DFT results

cubic AlFe2Si (#225) | r2SCAN meta-GGA (remark: the magnetic order is undecided) | maximum local moment m_max 0.20 μB | net magnetization 0.10 T | abs(P(EF)) 54 % | energy advantage of parallel spin alignment over the best alternative arrangement 3 meV per magnetic atom
monoclinic Ge2Ir3Te (#14), (100) face | r2SCAN+rVV10 | surface energy per unit area 0.84 J/m2
monoclinic O8V2W (#8) | DD-r2SCANH with spin-orbit coupling | computed VBM–CBM gap 3.01 eV
monoclinic Cs2In2S3Te (#8) | r2SCAN+rVV10 | V/N 35.7 Å^3/atom
tetragonal PSeY2 (#123) | r2SCAN+rVV10 | net magnetic moment μ 0.00 μB/atom
monoclinic Cs5F10Nb3O10Ta2 (#7) | r2SCAN meta-GGA | computed minimum direct band gap 3.10 eV
tetragonal Al4Fe16Ga4MnV7 (#139) | r2SCAN meta-GGA | B0 238 GPa
rhombohedral CsO3RbSn2 (#166), wavelength: 580, thickness: 600, diameter: 10, bias: 0.5, gap: HSE06, bands: semilocal | AMSET (on r2SCAN's bands) | electron mobility in the photodiode 45.2 cm2/V·s | μh (photodiode) 73.4 cm2/V·s
monoclinic Cu3Ni2O6V (#12) | r2SCAN meta-GGA | net magnetic moment μ 0.33 μB/atom
tetragonal Re2Si5W (#123) | r2SCAN meta-GGA | formation enthalpy -0.30 eV/atom
TaMoO4 (Cmmm) | r2SCAN+U | density 7.87 g/cm^3 | energy above the convex hull of competing phases 30 meV per atom
orthorhombic Nb3Ni2V (#42) | r2SCAN meta-GGA | net magnetic moment μ 0.15 μB/atom
tetragonal GeHgS4Zn (#82) | r2SCAN+rVV10 | B0 43 GPa
Mg3N2 (Ia-3), temperature: 300 | Boltzmann equation in PET-MAD, on a structure that the potential relaxed and DFT didn't | relative weight of the Wigner coherence term in κ_lat at 300 K (BTE with an ML interatomic potential) 7.94 % | 4-phonon scattering normalised by total scattering for heat-transporting modes at 300 K (phonon Boltzmann equation, MLFF) 2.0 % | phonon mean free path at 50% cumulative lattice thermal conductivity at 300 K (BTE, machine-learning potential) 61.1 nm | BTE-calculated a-axis lattice thermal conductivity κL at T = 300 K using a machine learning potential (MLP) 14.12 W/m-K | κL along b at 300 K (BTE, MLIP) 14.12 W/m-K | lattice thermal conductivity along [001] at 300 K obtained by solving the BTE with MLIP force constants 14.12 W/m-K
rhombohedral Co3NiSi4 (#146) | r2SCAN, for the best-conducting or the mean polarisation (remark: above a zero of ε1 at 0.60 eV that is too damped to count) | energy ħω_pl of the lowest plasma resonance (highest-conductivity or mean polarisation) 22.08 eV
rhombohedral BaBiISr (#160), temperature: 900, bands: hse06, carriers: electrons, doping: 19 | derived from AMSET without the carriers' screening of phonons (r2SCAN's bands fitted to HSE06's, with spin-orbit coupling), and from the phonons' Boltzmann equation (r2SCAN+rVV10) | n-type zT_max at 900 K with κ_lat extrapolated from 300 K 1.59
tetragonal Ga4Mg2Sn (#139) | r2SCAN meta-GGA | B0 58 GPa
Re8CuAl5 (P4/mmm) | r2SCAN, with independent particles | k (film, λ = 365 nm) 3.49 | film n at 365 nm 4.21
P-phase NaNbO3 | r2SCAN meta-GGA | rigidity modulus 68 GPa | modulus of elasticity in tension 171 GPa
tetragonal GaInLi2P4Zn2 (#115) | HSE06 hybrid DFT | computed minimum direct band gap 1.68 eV | density 4.05 g/cm^3 | energy above the convex hull of competing phases 21 meV per atom
rhombohedral Al3GaO6 (#146), temperature: 300, grain: 20 | r2SCAN meta-GGA | κL along c at 300 K (r2SCAN-BTE) 19.56 W/m-K
rhombohedral BiPbRh3S2 (#166) | r2SCAN meta-GGA (remark: the magnetic order is undecided) | net magnetic moment μ 0.08 μB/atom
La2CoIrB2 (P21) | r2SCAN meta-GGA | formation enthalpy -0.56 eV/atom
hexagonal KNbS2 (#194) | r2SCAN meta-GGA | net magnetic moment μ 0.00 μB/atom
hexagonal C2ScTc (#194) | r2SCAN meta-GGA | B0 269 GPa
monoclinic Ge2Pt2Sr (#14) | r2SCAN meta-GGA | B0 110 GPa
cubic AsBO3 (#198) | r2SCAN meta-GGA (remark: without LO-TO splitting) | highest phonon wavenumber at q = 0 (without LO–TO splitting) 1396 cm^-1
arsenopyrite-type P2Rh (#14) | r2SCAN meta-GGA | formation enthalpy -0.74 eV/atom
tetragonal Si4TaW (#129), (110) face | r2SCAN meta-GGA | surface energy per unit area 2.39 J/m2
hexagonal FeMoN2 (#194) | r2SCAN meta-GGA | V/N 9.7 Å^3/atom
O3-NaO2Sc (#166) | HSE06 hybrid DFT | computed VBM–CBM gap 5.87 eV
orthorhombic B6Ir4La3Ru4 (#69) | r2SCAN meta-GGA | net magnetic moment μ 0.00 μB/atom